{"formula": "C10H12N2O6S2", "sg": "P2_1/c", "xc": "HSE06", "calculated bandgap energy [eV]": 3.59}